With transition-state theory on ωB97M-V//r2SCAN+rVV10, we obtain for Mo(CO)6 adsorbed on a full inhibitor layer of trimethoxy(phenyl)silane (bound by SiPh(OMe)3 + H* → SiC8H11O2* + CH4O; 1.8 per nm²) on amorphous Al2O3 with 7.2×10¹⁴ OH/cm² (simulation cell cross-section 1.11 nm²) (remark: not checked against measurements; one patch of a glass that a learned potential made; the slab has a lower form; with estimated vibrations) an activation energy of non-dissociative desorption at 250 °C (Arrhenius) of 0.61 eV, a log10[k_des,mol (s⁻¹)] at 150 °C of 9.2, a log10[k_des,mol (s⁻¹)] at 250 °C of 10.6 and a log10[k_des,mol (s⁻¹)] at 350 °C of 11.5.
With transition-state theory on rev-vdW-DF2//r2SCAN+rVV10, we obtain for Mo(CO)6 adsorbed on hydroxylated (-111) surface of monoclinic HfO2 with terminal and bridging OH coverages of 2.3 and 2.3 nm⁻², respectively (simulation cell cross-section 1.31 nm²) (remark: not checked against measurements) an activation energy of non-dissociative desorption at 250 °C (Arrhenius) of 0.53 eV, a log10[k_des,mol (s⁻¹)] at 150 °C of 11.3 and a log10[k_des,mol (s⁻¹)] at 250 °C of 12.5.
With transition-state theory on optB88-vdW//r2SCAN+rVV10, we obtain for bis(ethylcyclopentadienyl)ruthenium adsorbed on a full inhibitor layer of pinacolborane (bound by HBpin → BC6H12O2* + ½ H2; 2.5 per nm²) on bare Ru(0001) (1.57 nm² cell) (remark: not checked against measurements; with estimated vibrations) an activation energy of non-dissociative desorption at 250 °C (Arrhenius) of 0.69 eV, a log10[k_des,mol (s⁻¹)] at 150 °C of 10.0, a log10[k_des,mol (s⁻¹)] at 250 °C of 11.6 and a log10[k_des,mol (s⁻¹)] at 350 °C of 12.6.
Calculations on MoO2Cl2 adsorbed on a full inhibitor layer of butanethiol (bound by BuSH → C4H9S* + ½ H2; 5.0 per nm²), less one molecule per cell, on Mo(110) + (2×1)-O(3-fold hollow) at θ = 1/2 (simulation cell cross-section 1.82 nm²) with transition-state theory on optB88-vdW//r2SCAN+rVV10 (remark: not checked against measurements; the reference layer relaxed to a lower form; with estimated vibrations) yield an activation energy of non-dissociative desorption at 400 °C (Arrhenius) of 0.60 eV, a log10[k_des,mol (s⁻¹)] at 250 °C of 10.7, a log10[k_des,mol (s⁻¹)] at 400 °C of 12.0 and a log10[k_des,mol (s⁻¹)] at 550 °C of 12.8.
With transition-state theory on optB88-vdW//r2SCAN+rVV10, we obtain for MoO2Cl2 adsorbed on a full inhibitor layer of (dimethylamino)dimethyl(3,3,3-trifluoropropyl)silane (bound by SiMe2(C2H4CF3)(NMe2) + H* → SiC5H10F3* + C2H7N; 2.1 per nm²), less one molecule per cell, on amorphous SiO2 with 4.1 OH per nm² (1.45 nm² cell) (remark: not checked against measurements; one patch of a glass that a learned potential made; the slab has a lower form; with estimated vibrations) an activation energy of non-dissociative desorption at 400 °C (Arrhenius) of 0.86 eV, a log10[k_des,mol (s⁻¹)] at 250 °C of 10.6 and a log10[k_des,mol (s⁻¹)] at 400 °C of 12.5.
Calculations on bis(cyclopentadienyl)nickel adsorbed on TiN(100) (clean surface) (simulation cell cross-section 1.16 nm²) with transition-state theory on r2SCAN+rVV10 (remark: not checked against measurements; the adsorbed molecule has a nearly broken bond) yield an activation energy of non-dissociative desorption at 250 °C (Arrhenius) of 1.77 eV, a log10 of the prefactor of molecular desorption in s⁻¹ at 250 °C of 16.9, a log10[k_des,mol (s⁻¹)] at 150 °C of -4.2, a log10[k_des,mol (s⁻¹)] at 250 °C of -0.2, a log10[k_des,mol (s⁻¹)] at 350 °C of 2.6 and a log10[k_des,mol (s⁻¹)] at 450 °C of 4.5.
Calculations on H2 adsorbed on hydroxylated monoclinic ZrO2(-111), with 4.5 bridging OH per nm², carrying the product of O-H* + RuCpEt(CO)2 → O-RuEt(CO)2* + CpH (simulation cell cross-section 1.33 nm²) with transition-state theory on HSE06-D3(BJ)//r2SCAN+rVV10 (remark: not checked against measurements; the reference surface relaxed to a lower form) yield an activation energy of non-dissociative desorption at 250 °C (Arrhenius) of 0.02 eV, a log10[k_des,mol (s⁻¹)] at 150 °C of 12.4, a log10[k_des,mol (s⁻¹)] at 250 °C of 12.4, a log10[k_des,mol (s⁻¹)] at 350 °C of 12.4 and a log10[k_des,mol (s⁻¹)] at 450 °C of 12.4.
Calculations on (cyclopentadienyl)tris(dimethylamido)hafnium adsorbed on a full inhibitor layer of aniline (bound by aniline → C6H6N* + ½ H2; 2.7 per nm²) on W(110) (clean surface) (simulation cell cross-section 1.48 nm²) with transition-state theory on r2SCAN+rVV10 (remark: not checked against measurements; with estimated vibrations) yield an activation energy of non-dissociative desorption at 250 °C (Arrhenius) of 0.85 eV, a log10 of the prefactor of molecular desorption in s⁻¹ at 250 °C of 19.1, a log10[k_des,mol (s⁻¹)] at 150 °C of 8.9, a log10[k_des,mol (s⁻¹)] at 250 °C of 10.9 and a log10[k_des,mol (s⁻¹)] at 350 °C of 12.2.
Calculations on bis(ethylcyclopentadienyl)ruthenium adsorbed on a full inhibitor layer of acetic acid (bound by AcOH + OH* → C2H3O2* + H2O; 4.1 per nm²) on amorphous MoO3 with 4.1 OH per nm² (a model of molybdenum's native oxide) (1.46 nm² cell) with transition-state theory on optB88-vdW//r2SCAN+rVV10 (remark: not checked against measurements; a structure isn't fully relaxed; its electronic state is in doubt; one patch of a glass that a learned potential made; the reference layer relaxed to a lower form; with estimated vibrations) yield an activation energy of non-dissociative desorption at 250 °C (Arrhenius) of 0.84 eV, a log10[k_des,mol (s⁻¹)] at 150 °C of 8.2, a log10[k_des,mol (s⁻¹)] at 250 °C of 10.2 and a log10[k_des,mol (s⁻¹)] at 350 °C of 11.4.
Calculations on tetrakis(dimethylamido)hafnium adsorbed on a full inhibitor layer of butanethiol (bound by BuSH → C4H9S* + H*; 4.4 per nm²) on bare NiSi(010) surface, indexed in Pnma with b as the shortest axis (simulation cell cross-section 1.13 nm²) with transition-state theory on r2SCAN+rVV10 (remark: not checked against measurements; crowded by its periodic images; the slab has a lower form; with estimated vibrations) yield an activation energy of non-dissociative desorption at 250 °C (Arrhenius) of 0.66 eV, a log10 of the prefactor of molecular desorption in s⁻¹ at 250 °C of 19.1, a log10[k_des,mol (s⁻¹)] at 150 °C of 11.2 and a log10[k_des,mol (s⁻¹)] at 250 °C of 12.8.
With transition-state theory on r2SCAN+rVV10, we obtain for MoCl5 adsorbed on a full inhibitor layer of bis(dimethylamino)dimethylsilane (bound by SiMe2(NMe2)2 + H* → SiC4H12N* + C2H7N; 2.0 per nm²) on β-Si3N4(0001) with 6.0 OH and 6.0 NH per nm² (1.50 nm² cell) (remark: not checked against measurements; the slab has a lower form; with estimated vibrations) an activation energy of non-dissociative desorption at 400 °C (Arrhenius) of 0.51 eV, a log10 of the prefactor of molecular desorption in s⁻¹ at 400 °C of 16.5, a log10[k_des,mol (s⁻¹)] at 250 °C of 11.6 and a log10[k_des,mol (s⁻¹)] at 400 °C of 12.7.
Calculations on MoO2Cl2 adsorbed on (2×1)-reconstructed Si(100) with each dimer capped by one NH2 and one H (NH2 groups all on the same side of the row) (simulation cell cross-section 1.18 nm²) with transition-state theory on rev-vdW-DF2//r2SCAN+rVV10 (remark: not checked against measurements) yield an activation energy of non-dissociative desorption at 250 °C (Arrhenius) of 0.95 eV, a log10[k_des,mol (s⁻¹)] at 150 °C of 7.5, a log10[k_des,mol (s⁻¹)] at 250 °C of 9.7, a log10[k_des,mol (s⁻¹)] at 350 °C of 11.2 and a log10[k_des,mol (s⁻¹)] at 450 °C of 12.2.
With transition-state theory on rev-vdW-DF2//r2SCAN+rVV10, we obtain for H2O adsorbed on a full inhibitor layer of isopropanol (bound by iPrOH → C3H7O* + ½ H2; 3.4 per nm²) on Cu(111) (clean surface) (simulation cell cross-section 1.48 nm²) (remark: r2SCAN+rVV10 missed its lab check on layers' densities and losses) an activation energy of non-dissociative desorption at 250 °C (Arrhenius) of 0.19 eV, a log10[k_des,mol (s⁻¹)] at 150 °C of 11.8, a log10[k_des,mol (s⁻¹)] at 250 °C of 12.2, a log10[k_des,mol (s⁻¹)] at 350 °C of 12.5 and a log10[k_des,mol (s⁻¹)] at 450 °C of 12.7.
Calculations on H2 adsorbed on amorphous WO3 with 4.1 OH per nm² (a model of tungsten's native oxide), carrying the product of O-H* + Ru(EtCp)(dmpd) → O-Ru(EtCp)* + Hdmpd (simulation cell cross-section 1.46 nm²) with transition-state theory on rev-vdW-DF2//r2SCAN+rVV10 (remark: not checked against measurements; one patch of a glass that a learned potential made; the precursor's own reaction is doubtful) yield an activation energy of non-dissociative desorption at 250 °C (Arrhenius) of 0.27 eV, a log10[k_des,mol (s⁻¹)] at 150 °C of 12.2 and a log10[k_des,mol (s⁻¹)] at 250 °C of 12.8.
Calculations on H2O adsorbed on a full inhibitor layer of (dimethylamino)trimethylsilane (bound by SiMe3(NMe2) + H* → SiC3H9* + C2H7N; 2.5 per nm²) on disordered RuO2 on Ru(0001) with an OH density of 3.8 nm⁻² (ruthenium native-oxide model) (simulation cell cross-section 1.57 nm²) with transition-state theory on rev-vdW-DF2//r2SCAN+rVV10 (remark: r2SCAN+rVV10 missed its lab check on layers' densities and losses; its electronic state is in doubt; one patch of a glass that a learned potential made) yield an activation energy of non-dissociative desorption at 250 °C (Arrhenius) of 0.67 eV, a log10[k_des,mol (s⁻¹)] at 150 °C of 9.2, a log10[k_des,mol (s⁻¹)] at 250 °C of 10.7, a log10[k_des,mol (s⁻¹)] at 350 °C of 11.8 and a log10[k_des,mol (s⁻¹)] at 450 °C of 12.5.